Computed values

Zn(C2H5)2* + MoO2Br2* → Zn(C2H5)2Br* + MoO2Br* on Mo(110); harmonic transition-state theory on r2SCAN+rVV10//rev-vdW-DF2 (remark: the same calculation in rev-vdW-DF2 missed its lab check on barriers; no saddle, and the path may rise further; a reactant or product has no intact minimum); log10 of the forward rate constant in s⁻¹ at 200 °C, per site at unit coverages 4.1; log10 of the forward rate constant in s⁻¹ at 300 °C, per site at unit coverages 5.4; log10 of the forward rate constant in s⁻¹ at 400 °C, per site at unit coverages 6.4
the reaction cyclo[C(CH(CH3)2)CHCH2C(CH3)CHCH]* → cymene* + H* on Ru(10-15), cymene: p-cymene; harmonic transition-state theory on r2SCAN+rVV10//rev-vdW-DF2 (remark: the same calculation in rev-vdW-DF2 missed its lab check on barriers); log10 of the rate constant of the forward reaction in s⁻¹ at 200 °C 8.0; log10 of the rate constant of the forward reaction in s⁻¹ at 300 °C 8.9; log10 of the rate constant of the forward reaction in s⁻¹ at 400 °C 9.5; log10 of the reverse rate constant in s⁻¹ at 300 °C, per site at unit coverages 2.7